## U3Fe2Ge7 (space group Cmmm, no. 65)
DFT (r2SCAN) results
EFG tensor eigenvalue Vzz for Fe: 1.04 ×10²¹ V/m²
ηQ(Fe): 0.86

## C22H34MnN6O12 (space group P-1, no. 2)
r2SCAN+rVV10 results
EFG tensor eigenvalue Vzz for Mn: -3.97 ×10²¹ V/m²
ηQ(Mn): 0.50
magnitude of e²qQ/h at the Mn site: 31.7 MHz
maximum manganese nuclear quadrupole resonance (NQR) frequency: 9.09 MHz

## Ti4CoC2 (space group Cmcm, no. 63)
DFT (r2SCAN) results
EFG tensor eigenvalue Vzz for Co: -7.79 ×10²¹ V/m²
ηQ(Co): 0.45
magnitude of e²qQ/h at the Co site: 79.1 MHz
maximum cobalt nuclear quadrupole resonance (NQR) frequency: 16.6 MHz
EFG tensor eigenvalue Vzz for C: -0.27 ×10²¹ V/m²
ηQ(C): 0.77

## CaGaGe (space group P63/mmc, no. 194)
DFT (r2SCAN) results
EFG tensor eigenvalue Vzz for Ga: 3.89 ×10²¹ V/m²
ηQ(Ga): 0.00
magnitude of e²qQ/h at the Ga site: 16.1 MHz
maximum gallium nuclear quadrupole resonance (NQR) frequency: 8.05 MHz
EFG tensor eigenvalue Vzz for Ge: -3.28 ×10²¹ V/m²
ηQ(Ge): 0.00

## SrCa2MnCl8 (space group P2/m, no. 10)
r2SCAN+U+rVV10 results
EFG tensor eigenvalue Vzz for Sr: 4.07 ×10²¹ V/m²
ηQ(Sr): 0.42
magnitude of e²qQ/h at the Sr site: 30.0 MHz
maximum strontium nuclear quadrupole resonance (NQR) frequency: 4.92 MHz
EFG tensor eigenvalue Vzz for Ca: 0.64 ×10²¹ V/m²
ηQ(Ca): 0.91

## FeRu3Ga2 (space group P4/mmm, no. 123)
DFT (r2SCAN) results
EFG tensor eigenvalue Vzz for Fe: 1.38 ×10²¹ V/m²
ηQ(Fe): 0.39
EFG tensor eigenvalue Vzz for Ga: -0.97 ×10²¹ V/m²
ηQ(Ga): 0.01
magnitude of e²qQ/h at the Ga site: 4.03 MHz
maximum gallium nuclear quadrupole resonance (NQR) frequency: 2.02 MHz

## MgCuAu2 (space group P4/mmm)
DFT (r2SCAN) results
EFG tensor eigenvalue Vzz for Mg: -0.19 ×10²¹ V/m²
ηQ(Mg): 0.00
magnitude of e²qQ/h at the Mg site: 0.905 MHz
maximum magnesium nuclear quadrupole resonance (NQR) frequency: 0.272 MHz
EFG tensor eigenvalue Vzz for Cu: -1.19 ×10²¹ V/m²
ηQ(Cu): 0.00

## kieserite-type MnSeO4·H2O
r2SCAN+U results
EFG tensor eigenvalue Vzz for Mn: 3.77 ×10²¹ V/m²
ηQ(Mn): 0.26
magnitude of e²qQ/h at the Mn site: 30.1 MHz
maximum manganese nuclear quadrupole resonance (NQR) frequency: 8.91 MHz
EFG tensor eigenvalue Vzz for H: 3.17 ×10²¹ V/m²
ηQ(H): 0.09

## Sr2ScRh4Sb3 (space group P-4m2, no. 115)
DFT (r2SCAN) results
EFG tensor eigenvalue Vzz for Sr: 2.45 ×10²¹ V/m²
ηQ(Sr): 0.09
magnitude of e²qQ/h at the Sr site: 18.0 MHz
maximum strontium nuclear quadrupole resonance (NQR) frequency: 3.01 MHz
EFG tensor eigenvalue Vzz for Sc: 2.91 ×10²¹ V/m²
ηQ(Sc): 0.00

## VPt5P (space group P4/mmm, no. 123)
DFT (r2SCAN) results
EFG tensor eigenvalue Vzz for V: 1.93 ×10²¹ V/m²
ηQ(V): 0.00
magnitude of e²qQ/h at the V site: 2.43 MHz
maximum vanadium nuclear quadrupole resonance (NQR) frequency: 0.520 MHz
EFG tensor eigenvalue Vzz for P: 1.49 ×10²¹ V/m²
ηQ(P): 0.00

## CsUTaS6 (space group P312, no. 149)
r2SCAN+rVV10 results
EFG tensor eigenvalue Vzz for Cs: -6.88 ×10²¹ V/m²
ηQ(Cs): 0.00
magnitude of e²qQ/h at the Cs site: 0.571 MHz
maximum cesium nuclear quadrupole resonance (NQR) frequency: 0.122 MHz
EFG tensor eigenvalue Vzz for U: -3.36 ×10²¹ V/m²
ηQ(U): 0.00

## Y3Pt2CuIn3 (space group P-62m, no. 189)
DFT (r2SCAN) results
EFG tensor eigenvalue Vzz for Y: 5.45 ×10²¹ V/m²
ηQ(Y): 0.07
EFG tensor eigenvalue Vzz for Cu: 3.07 ×10²¹ V/m²
ηQ(Cu): 0.00
magnitude of e²qQ/h at the Cu site: 16.3 MHz
maximum copper nuclear quadrupole resonance (NQR) frequency: 8.17 MHz

## NbS2Br2 (space group C2/m)
r2SCAN+rVV10 results
EFG tensor eigenvalue Vzz for Nb: 6.70 ×10²¹ V/m²
ηQ(Nb): 0.20
magnitude of e²qQ/h at the Nb site: 51.8 MHz
maximum niobium nuclear quadrupole resonance (NQR) frequency: 8.61 MHz
EFG tensor eigenvalue Vzz for Br: -26.2 ×10²¹ V/m²
ηQ(Br): 0.78

## YNbO2(TeO3)2 (space group Cmce, no. 64)
DFT (r2SCAN) results
EFG tensor eigenvalue Vzz for Y: 2.85 ×10²¹ V/m²
ηQ(Y): 0.91
EFG tensor eigenvalue Vzz for Nb: 9.71 ×10²¹ V/m²
ηQ(Nb): 0.56
magnitude of e²qQ/h at the Nb site: 75.2 MHz
maximum niobium nuclear quadrupole resonance (NQR) frequency: 12.2 MHz

## Gd2MnCrO6 (space group P21/c)
r2SCAN+U results
EFG tensor eigenvalue Vzz for Gd: -14.3 ×10²¹ V/m²
ηQ(Gd): 0.38
magnitude of e²qQ/h at the Gd site: 440 MHz
maximum gadolinium nuclear quadrupole resonance (NQR) frequency: 225 MHz
EFG tensor eigenvalue Vzz for Cr: -3.38 ×10²¹ V/m²
ηQ(Cr): 0.27

## Pd2CuIn (space group I4/mmm, no. 139)
DFT (r2SCAN) results
EFG tensor eigenvalue Vzz for Pd: 5.51 ×10²¹ V/m²
ηQ(Pd): 0.00
magnitude of e²qQ/h at the Pd site: 87.9 MHz
maximum palladium nuclear quadrupole resonance (NQR) frequency: 26.4 MHz
EFG tensor eigenvalue Vzz for Cu: -2.16 ×10²¹ V/m²
ηQ(Cu): 0.00